[r2SCAN] Mg3Cd(CO3)4 in R32: effective mass of electrons = 0.99 mₑ
[r²SCAN+rVV10] C6H6N4Ni in Pbcn: effective mass of electrons = 1.30 mₑ
[r²SCAN+U] Tl2WF6 in No. 14: effective mass of electrons = 42.00 mₑ
[r²SCAN+rVV10] C12H10ClFN2O2 in No. 2: effective mass of electrons = 6.40 mₑ